First-principles data

rhombohedral Ga₂Au₂S₃Se (space group No. 160), in the In₂Ga₂S₃Se lattice by r2SCAN+D3(BJ) => ⟨d_NN⟩ 2.354 Å, average distance from the Au site to its 4 nearest neighbors 2.450 Å
orthorhombic Zn₅MgSiO₈ (space group No. 71), in the Zn₅CdSiO₈ lattice by r²SCAN => ⟨d_NN⟩ 1.988 Å, average distance from the Mg site to its 6 nearest neighbors 2.161 Å
AgAuCu4 (space group C2/m), -1.5% uniaxial strain along [010], other dimensions held by r²SCAN => ⟨d_NN⟩ 2.577 Å, minimum distance from Cu to its nearest neighbors 2.553 Å, longest Cu–X distance (X = first-shell neighbor) 2.855 Å
hexagonal PbAuLa (space group No. 186), +2.25% [11̄00]/[0001] shear strain by r²SCAN => ⟨d_NN⟩ 2.985 Å, minimum distance from Au to its nearest neighbors 2.899 Å, longest Au–X distance (X = first-shell neighbor) 3.215 Å
tetragonal Mg₃FeLu₄ (space group No. 123), in the Lu₄FeZn₃ lattice by r²SCAN => ⟨d_NN⟩ 2.915 Å, average distance from the Mg site to its 14 nearest neighbors 3.185 Å
rhombohedral Zn₃MnTe₄ (space group No. 160), magnetic ordering: 120° spiral by PBEsol => ⟨d_NN⟩ 2.639 Å
monoclinic TaPtS₂Se₂ (space group No. 12), in the HfTaS₂Se₂ lattice by r2SCAN+D3(BJ) => ⟨d_NN⟩ 2.467 Å, average distance from the Pt site to its 6 nearest neighbors 2.502 Å
tetragonal Ga₂AgLaMg (space group No. 119), in the MgLaAgSi₂ lattice by r²SCAN => ⟨d_NN⟩ 2.677 Å, average distance from the Ga site to its 5 nearest neighbors 2.599 Å
monoclinic NbTa₂TiS₈ (space group No. 10), +1.8% [100]/[001] shear strain by r2SCAN+D3(BJ) => ⟨d_NN⟩ 2.447 Å, minimum distance from Nb to its nearest neighbors 2.476 Å, longest Nb–X distance (X = first-shell neighbor) 2.479 Å
orthorhombic CoIn₄ (space group No. 72), in the Mg₄Co lattice by PBEsol => ⟨d_NN⟩ 2.645 Å, average distance from the In site to its 2 nearest neighbors 2.669 Å
Ru3CuPtNi7 (space group Pmmm), on the lattice of Fe3CuPtNi7 by PBEsol => ⟨d_NN⟩ 2.464 Å, average distance from the Ru site to its 12 nearest neighbors 2.509 Å
monoclinic Cd₄GeSiO₈ (space group No. 10), in the Cd₄SnSiO₈ lattice by HSE06 => ⟨d_NN⟩ 2.002 Å, average distance from the Ge site to its 6 nearest neighbors 1.958 Å
Fe3Ir2Ni5 (space group P3m1), +3% uniaxial strain along [0001], other dimensions held by PBEsol => ⟨d_NN⟩ 2.515 Å, minimum distance from Ni to its nearest neighbors 2.481 Å, longest Ni–X distance (X = first-shell neighbor) 2.614 Å
rhombohedral Zr₂Al₄C₅ (space group No. 166), +1.5% [11̄00] uniaxial strain, lateral dimensions fixed by r²SCAN => ⟨d_NN⟩ 2.096 Å, minimum distance from Al to its nearest neighbors 1.939 Å, longest Al–X distance (X = first-shell neighbor) 2.158 Å
trigonal CrRbSe₂O₈ (space group No. 147), ↑↑↓ by PBEsol => ⟨d_NN⟩ 1.803 Å
cubic Al₄Rh₄Ir₄CdZn₃ (space group No. 215), in the Mg₃CdIr₄Rh₄Al₄ lattice by r²SCAN => ⟨d_NN⟩ 2.609 Å, average distance from the Zn site to its 8 nearest neighbors 2.620 Å
orthorhombic Co₂Ta (space group No. 63), in the TaRh₂ lattice by r²SCAN => ⟨d_NN⟩ 2.620 Å, average distance from the Co site to its 12 nearest neighbors 2.757 Å
orthorhombic CdK₂Ge (space group No. 63), in the K₂CdSn lattice by r²SCAN => ⟨d_NN⟩ 3.167 Å, average distance from the Ge site to its 2 nearest neighbors 2.642 Å
monoclinic CuLuSSe (space group No. 12), in the ScCuSSe lattice by r²SCAN => ⟨d_NN⟩ 2.396 Å, average distance from the Lu site to its 9 nearest neighbors 2.847 Å
RbCdCl3 (space group Pm-3m), on the lattice of RbMnCl3 by r²SCAN => ⟨d_NN⟩ 2.723 Å, average distance from the Cd site to its 6 nearest neighbors 2.514 Å
BaSrCa2Zn4Ge4 (space group C2/m), on the lattice of BaSrCa2Zn4Sn4 by r²SCAN => ⟨d_NN⟩ 2.902 Å, average distance from the Ge site to its 3 nearest neighbors 2.664 Å
RuAgCo (space group Pmm2), on the lattice of RuIrCo by r²SCAN => ⟨d_NN⟩ 2.564 Å, average distance from the Ag site to its 12 nearest neighbors 2.657 Å
Cu5Ge (space group C2/m), -3.6% biaxial strain in the (100) plane, other dimensions held by r²SCAN => ⟨d_NN⟩ 2.442 Å, minimum distance from Cu to its nearest neighbors 2.429 Å, longest Cu–X distance (X = first-shell neighbor) 2.568 Å
tetragonal Co₄Ni (space group No. 139), in the NiCu₄ lattice by r²SCAN => ⟨d_NN⟩ 2.510 Å, average distance from the Co site to its 12 nearest neighbors 2.513 Å